DFT results

Crystal  Space group  Case  Theory  Remark  Result
GaSbS3  C2/m  -  LDA  -  hole mass (harmonic mean over directions) 0.563 m_e
InB2N2Sb  Cm  -  PBEsol  doubtful: the gap is so narrow that the bands may be inverted  hole mass (harmonic mean over directions) 0.144 m_e
ordered Ga1.5Al0.5BN3  Cm  -  LDA  doubtful  hole mass (harmonic mean over directions) 0.858 m_e
ordered KTa0.5Nb0.5O3  P-31c  -  PBE  -  hole mass (harmonic mean over directions) 1.775 m_e
NiTiSi  F-43m  -  PBE  -  hole mass (harmonic mean over directions) 1.100 m_e; shear modulus (Hill average) 92.77 GPa; Young's modulus (Hill average) 232.4 GPa; elastic constant C11 262.8 GPa; elastic constant C12 103.3 GPa
ordered Sn0.125Ge0.875Se  Cm  +2.4% biaxial strain parallel to (001)  LDA  -  hole mass (harmonic mean over directions) 0.408 m_e; energy relative to the unstrained cell 8.027 meV/atom; mean in-plane stress, positive in tension 2.264 GPa
RbH2PO3Te  Cm  -  r²SCAN  doubtful  hole mass (harmonic mean over directions) 1.588 m_e
LaLuO3  P3m1  -  r²SCAN  -  hole mass (harmonic mean over directions) 1.253 m_e
Al3GaIn2N6  P3m1  P = 2.5 GPa  PBE  -  hole mass (harmonic mean over directions) 0.669 m_e
ordered Hf0.5Ti0.5S2  P-3m1  [0001] axis strained by +2.4%, remaining dimensions unchanged  PBE+D3(BJ)  doubtful: the gap is so narrow that the bands may be inverted  hole mass (harmonic mean over directions) 0.282 m_e
ordered LiCa0.5Sr0.5H3  P4/mmm  -  PBE  doubtful  hole mass (harmonic mean over directions) 0.317 m_e
Ga2PAs  P3m1  +4.5% biaxial strain in the (0001) plane, other dimensions held  PBEsol  -  hole mass (harmonic mean over directions) 0.179 m_e; energy relative to the unstrained cell 45.39 meV/atom; mean in-plane stress, positive in tension 6.952 GPa
ZnSnO2  P4mm  -  optB88-vdW  -  hole mass (harmonic mean over directions) 0.905 m_e
SnGeSiS6  Cc  P = 2 GPa  PBE  doubtful  hole mass (harmonic mean over directions) 1.069 m_e
La2YSc3O9  P4/mmm  -  r²SCAN  -  hole mass (harmonic mean over directions) 0.745 m_e
Na6Cl5I  Cmmm  -  PBE  doubtful  hole mass (harmonic mean over directions) 1.338 m_e
ZnHgSiSe2S2  P-4  -3% biaxial strain parallel to (110)  PBE+D3(BJ)  -  hole mass (harmonic mean over directions) 0.560 m_e
AlGaBN3  P3m1  -  mBJ  -  hole mass (harmonic mean over directions) 0.658 m_e
AsNbO4  Pna21  +1.6% uniaxial strain along [001]  PBE  -  hole mass (harmonic mean over directions) 4.707 m_e
HfZrPbBaO6  Pmm2  -  r²SCAN  -  hole mass (harmonic mean over directions) 0.634 m_e
SnZrPb2O6  Pmm2  -0.75% [100] uniaxial strain  PBE  doubtful  hole mass (harmonic mean over directions) 1.315 m_e
ZrSnSr2O6  Fm-3m  -  r²SCAN  doubtful  hole mass (harmonic mean over directions) 1.224 m_e
ordered Ba0.5Sr0.5ZrO3  P4/mmm  -2.4% biaxial strain parallel to (110)  PBEsol  -  hole mass (harmonic mean over directions) 1.232 m_e
HfSiC2  P63mc  -  mBJ  doubtful  hole mass (harmonic mean over directions) 1.388 m_e
AlIn3Sc3N7  Cm  (001) in-plane biaxial strain of +3%, no out-of-plane cell relaxation  PBE  doubtful  hole mass (harmonic mean over directions) 0.825 m_e
ZnSr2TeO6  C2/m  -0.75% biaxial strain parallel to (001)  PBEsol  doubtful  hole mass (harmonic mean over directions) 1.149 m_e
cubic perovskite strontium zirconium trioxide  -  -  SCAN  doubtful  hole mass (harmonic mean over directions) 1.300 m_e
ordered In0.375Ga0.5Al0.125P  Pm  -  PBE  -  hole mass (harmonic mean over directions) 0.187 m_e
ordered Sn0.5Si0.5O2  Fmmm  lattice fixed to that of GeSiO4  r²SCAN  doubtful  hole mass (harmonic mean over directions) 1.605 m_e
GeTiO4  Cmmm  -  PBEsol  -  hole mass (harmonic mean over directions) 1.657 m_e
Mg2CdO3  Immm  -  PBEsol  -  hole mass (harmonic mean over directions) 1.181 m_e
Al3Sc2CuO8  P1  -  PBEsol  doubtful  hole mass (harmonic mean over directions) 6.329 m_e